Calculated properties

crystal	space group	system	functional	remark	result
MnSbTe	P3m1, no. 156	2D sheet, layer count 2	rVV10	-	DOS near EF (about ±0.2 eV) 0.541 states/eV per atom; spin polarisation of the electronic states near the Fermi level -0.36 %; maximum local spin moment 3.047 Bohr magnetons
YCu4P2	P42/mnm	-	PET-OMat-S (machine-learned potential)	without LO-TO splitting	maximum zone-center phonon frequency (no LO-TO splitting) 330 cm-1
Al5In3Se8	Cm	-	rev-vdW-DF2	doubtful	electron effective mass 0.51 m0
NbWMn4	F-43m, no. 216	-	PBEsol+DMFT	-	largest long-lived d-shell local moment in the paramagnetic state 0.528 Bohr magnetons; maximum equal-time d-shell moment 2.054 Bohr magnetons
K10PdPtAg2O4	I4/mmm, no. 139	-	DFT-PBEsol	-	volume 28.6 Å^3/atom
Nb8V2Mo (100)	C2/m, no. 12	7.5 Å slab	DFT-HSE06	doubtful: it includes the strain energy of another functional's geometry	surface energy σ 2.69 J/m^2
Y3Ni2AuIn3	P31m, no. 157	Sc_{Y}, substituted fraction x = 1/9	DFT-HSE06	-	substitution energy 0.33 eV
RbHg2ScTe4	I222, no. 23	-	DFT-HSE06	-	lattice constant a 7.313 Å; unit cell dimension b 9.203 Å; cell length c 9.721 Å; ρ 5.290 g cm⁻³; mean nearest-neighbour (NN) spacing 2.838 Å; average distance from Sc to its 4 nearest neighbors 2.811 Å
palladium (311)	-	3.5 Å slab	r2SCAN+SOC	-	DOS near EF (about ±0.2 eV) 1.900 states/eV per atom
BaMo2O6	P-31m, no. 162	-	DFT-PBEsol	-	net magnetic moment μ 0.21 Bohr magnetons per atom
Y2NiZn	-	(110) film, about 10 Å thick, with Lu for the outermost Y	vdW-DF-cx	-	work function Φ 2.96 eV
Hf2GeN	P63/mmc	-	PET-MAD-S 1.6 (machine-learned potential)	-	wavenumber of the lowest-lying optical phonon at the Brillouin zone centre (negative if imaginary) 74.05 cm-1
Mo4S5SeTe2	Pm, no. 6	-	MVS	-	calculated widest band gap in the vicinity of the Fermi level 0.643 eV; calculated energy of the lowest unoccupied state relative to the highest occupied state 0.643 eV
IrPdSi	F-43m	neutral Pd vacancy, 48-atom cell	DFT-HSE06	-	DOS near EF (about ±0.4 eV) 0.317 states/eV per atom
Ti2CrRh	P4/mmm, no. 123	-	DFT-PBEsol	-	DOS near EF (about ±0.2 eV) 0.784 states/eV per atom; average band velocity magnitude at EF 3.170 10⁵ m/s
InGa4PAs4	Imm2, no. 44	-	sX-LDA	-	calculated band gap 0.93 eV
CuGePSe	R3m, no. 160	Bi_{Se}, substituted fraction x = 1/13	DFT (LDA)	doubtful: it includes the strain energy of another functional's geometry	substitution energy 1.78 eV
Nb2W (001)	I4/mmm, no. 139	14.6 Å slab	DFT-PBEsol	-	surface energy σ 2.81 J/m^2
Hf2CoAl8	P4/mmm, no. 123	-	DFT-r2SCAN	-	lattice constant a 4.079 Å; cell length c 10.66 Å
Ta2CrS5Se	Cm, no. 8	-	rVV10	-	DOS near EF (about ±0.2 eV) 0.476 states/eV per atom; spin polarisation of the electronic states near the Fermi level -91.68 %; GH 25.43 GPa; polycrystalline Young's modulus (Hill) 64.86 GPa; maximum local spin moment 1.752 Bohr magnetons; Voigt-Reuss-Hill Poisson ratio ν_VRH 0.276
Ru3Pt5 (110)	P4/mmm, no. 123	7.7 Å slab	DFT (LDA)	-	work function Φ 5.64 eV
In3Ga2P4Sb	R3m, no. 160	-	PET-OMAD-S (machine-learned potential)	-	c44 23.44 GPa; Voigt-Reuss-Hill Poisson ratio ν_VRH 0.313; empirical Vickers hardness estimate 3.966 GPa; isotropic aggregate VP 4.442 km/s; speed of sound (shear waves, polycrystal) 2.319 km/s; Debye temperature from elastic constants 264.9 K
Ca3Mg4	P6_3/m, no. 176	-	DFT (LDA)	-	DOS near EF (about ±0.4 eV) 0.835 states/eV per atom
FePt3	P4/mmm, no. 123	Co_{Pt} (site 2 of 2), substituted fraction x = 1/24	PBEsol+DMFT	-	largest long-lived d-shell local moment in the paramagnetic state 2.904 Bohr magnetons; maximum equal-time d-shell moment 3.044 Bohr magnetons